1. Ge, substitutional Sb impurity, at the measured lattice, charge +1, atom: Ge with 3 Ge at 2.44 to 2.45 Å and 1 Sb at 2.62 Å, 2.6 Å from the defect: HSE06 ΔSCF on r2SCAN geometries (remark: such values missed their lab check; one k-point can split like atoms by about 0.3 eV) EB(Ge 2p) − EB(Ge 2p, perfect crystal) 0.44 eV